Task: estimate the GGA-PBE result for MgHg (Pm-3m).
Answer: total magnetic moment per atom 0.00 μB/atom